{"formula": "ZnSe", "sg": "R3m", "case": "-2% biaxial strain in the (0001) plane", "xc": "PET-OMat-S (machine-learned potential)", "strain energy [meV/atom]": 7.321, "average in-plane normal stress (+ tensile, − compressive) [GPa]": -2.528}